| compound | system | functional | remark | result |
|---|---|---|---|---|
| clean m-ZrO2(-111) | C atom (in C3H10NSi; bonded to 3 H and Si; one of 3 alike) of reacted SiMe3(NHSiMe3) (split into C3H9Si (on O) and C3H10NSi (on Zr)), coverage = 0.75/nm2 | HSE06 ΔSCF on r2SCAN+rVV10 geometries | its lab check passed, but had no case like this; other products may be lower | EB(C 1s) (adsorbate-free surface E_vac = 0, calibrated to one experimental line) 289.15 eV |
| CHCHCHC adsorbed on Rh(111) precovered with 4.0 N per nm² | 1.01 nm² cell | RPBE//rev-vdW-DF2 | the same calculation in rev-vdW-DF2 missed its lab check on clean surfaces; the layer rearranges into a higher form than its reference, and a lower one may exist | energy of formation from CH4(g) and H2(g) 5.83 eV; change in adsorption energy relative to the clean surface (positive = weaker binding) 0.57 eV |
| HCHO* → CH2* + O* on Ru(10-11) | - | RPBE//rev-vdW-DF2 | - | activation barrier relative to the adsorbed reactant 0.68 eV; apparent activation energy relative to the gas-phase reactant -0.36 eV |
| isolated neutral Cs–Au atom pair | lowest state found, referenced to the free atoms | scalar-relativistic LDA | not checked against measurements | energy relative to the separated atoms at R = 1.5 Å 37.71 eV; energy relative to the separated atoms at R = 1.6 Å 23.94 eV; energy relative to the separated atoms at R = 1.8 Å 8.729 eV; energy relative to the separated atoms at R = 2 Å 1.964 eV; energy relative to the separated atoms at R = 2.2 Å -1.090 eV; energy relative to the separated atoms at R = 2.4 Å -2.489 eV |
| the reaction MoCl5* → MoCl4* + Cl* on Mo(321) | - | rev-vdW-DF2 | the saddle has no imaginary mode on a rigid slab; it probably has a faster way to split; the saddle is mainly another motion than the bond's breaking; further bonds break past the saddle | transition-state Mo–Cl bond length for the bond being broken 2.58 Å; net atomic Bader charges summed over the adsorbate in the transition state -1.80 e; zero-point vibrational energy correction to the forward reaction barrier -0.01 eV |
| amorphous InGaZnO4 | Zn atom (neighbours O at 1.92, 2.00 and 2.01 Å; H at 1.75 Å; nearest metal In at 2.96 Å; 1.75 Å from the defect) at interstitial H (charge -1; as H on metal; nearest metals Zn at 1.7 Å, In at 2.1 Å, Zn at 2.9 Å, Ga at 3.0 Å and In at 3.2 Å) | LAK ΔSCF on r2SCAN geometries | not checked against measurements; a learned potential made the glass; usually not the lowest form at this charge; includes a lasting rearrangement of the glass; without the cell's charged background, about 0.2 eV higher per unit of positive charge | Zn 2p chemical shift in binding energy, referenced to the average of all Zn sites in the defect-free film 0.17 eV |
| anatase TiO2 with 1 Y for Ti and 1 F for O in 8 formula units | lowest arrangement found, stress-free, space group P1, the ideal anatase cell's axes a ≤ b | DFT-PBEsol | not checked against measurements; functionals give different space groups | cell parameter a 3.776 Å; b-axis length 3.816 Å; unit cell parameter c 10.023 Å; volume per formula unit 36.10 Å³; maximum lattice angle deviation from 90° 0.5 ° |
| Rh_i in amorphous W64B20N16 | geometry-optimized from the largest cavities, site average | DFT-r2SCAN | this method missed its lab check; a learned potential made the glass; single hops understate the barrier to diffusion | lowest hopping barrier (single jump) 1.83 eV; saddle-point solution energy of the lowest-barrier hop vs. bulk Rh 2.01 eV |
| amorphous In-Ga-Zn oxide (In:Ga:Zn = 4:1:1) | O atom (bonded to 2 Ga and 1 Zn; 3.52 Å from the defect) at interstitial H (charge +1; as a hydroxyl; nearest metals In at 2.7 Å, In at 2.8 Å, In at 2.9 Å, In at 3.0 Å and In at 3.1 Å) | HSE06 on r2SCAN geometries | such values missed their lab check; a learned potential made the glass; includes a lasting rearrangement of the glass | ¹⁷O NMR quadrupolar coupling parameter C_Q 5.61 MHz |
| gaseous tricarbonyl(nitrosyl)cobalt (Co(CO)3(NO)) | Co atom (bonded to N and 3 C), isolated molecule | RPBE ΔSCF on r2SCAN+rVV10 geometries | less sure for a transition metal in a compound | core-level Co 2p3/2 binding-energy shift (relative to Co bonded to 7 C in gaseous CoCp(CO)2) 1.24 eV |
| 4H-carborundum | C-site vacancy adjacent to substitutional B on the Si site (V_C–B_Si), 4H polytype, charge 0, spin 1/2, on the hexagonal site of C and the quasi-cubic site of Si, about Cs symmetry, nucleus: Si with 3 C at 1.88 Å, with the most spin | DFT-HSE06 | the isotropic part lacks core polarization | ²⁹Si principal hyperfine coupling constant (smallest in magnitude) -346 MHz; intermediate-magnitude principal value of the ²⁹Si hyperfine tensor -347 MHz; silicon-29 hyperfine interaction along the principal axis of strongest coupling -500 MHz |
| m-hafnium(IV) oxide | interstitial Ru atom (Ru_i), total spin moment of 1 μB in the +1 charge state and 0 μB in the 0 charge state | DFT-HSE06 | the host also self-traps holes; such values missed their lab check | emission linewidth at 0 K for hole capture by the 0 charge state 0.47 eV |
| amorphous phase of TiO2 | one Ar atom, bottleneck geometry for a single cell: centre to nearest atom of the empty glass 1.37 Å, shortest guest–glass separation Ar···O 2.49 Å | r2SCAN+rVV10 | not checked against measurements; a learned potential made the glass; bonds of the glass change; what the saddle joins is unconfirmed; the barrier is only a lower bound for its path; a lower path may be missing; the top is approximate, as no saddle converged | gas permeation barrier, taken as the maximum insertion energy along the easiest path through the glass with respect to the free gas 4.00 eV; ETS − E_min for diffusion (TS: highest point of the easiest path through the glass, min: lowest-energy site) 2.83 eV; zero-point energy correction to the permeation barrier 0.03 eV |
| EtOH adsorbed on amorphous SiO2 with 4.1 F per nm² | molecular adsorbate, areal density 0.69 nm⁻² | ωB97M-V//r2SCAN+rVV10 | not checked against measurements; one small patch, and a learned potential made the glass; the surface is metastable, as it has a lower form | adsorption energy E_ads (negative = exothermic) -0.56 eV |
| amorphous In-Ga-Zn oxide (In:Ga:Zn = 1:2:1) | In atom (bonded to 6 O at 2.09 to 2.48 Å), defect-free, quenched sample 4 | DFT-r2SCAN | such values missed their lab check, which had only other elements; a learned potential made the glass | ¹¹⁵In quadrupole coupling C_Q (eQV_zz/h) 157 MHz; asymmetry parameter η of the electric field gradient tensor 0.47 |
| non-crystalline In-Zn oxide of metal composition In:Zn = 1:2 | Zn atom (neighbours O at 2.00, 2.02, 2.16, 2.25 and 2.25 Å; H at 1.77 Å; nearest metal Zn at 2.88 Å; 1.77 Å from the defect) at an O vacancy holding two H (charge +1; as two H on metals; the missing O was bonded to 2 In and 2 Zn; nearest metals Zn at 1.9 Å, In at 2.1 Å, In at 2.3 Å, Zn at 3.0 Å and Zn at 3.4 Å) | HSE06 on r2SCAN geometries | a learned potential made the glass; the isotropic part lacks core polarization; this form is never the stable one in HSE06 | isotropic ⁶⁷Zn hyperfine coupling constant -21.2 MHz; ⁶⁷Zn hyperfine principal value (smallest in magnitude) -6.1 MHz; ⁶⁷Zn hyperfine coupling Ayy (intermediate-magnitude principal value) -24.8 MHz; largest-magnitude principal value of the ⁶⁷Zn hyperfine tensor -32.8 MHz |